With TASK, we obtain for a Si vacancy with added H near the interface of SiO2 on 4H-SiC(11-20) (distance 2.3 Å from interface 1 into 4H-SiC) (remark: one site in one model; shallow levels aren't counted; the passivant doesn't stay bonded at the defect; the defect moves or rebonds away from this site; its rebonding leaves an atom further out short of a bond; its depth differs with its charge) a thermodynamically stable charge state with EF at the 4H-SiC valence band maximum of 2 e and an equilibrium defect charge with EF aligned to the bottom of the conduction band of 4H-SiC of -3 e.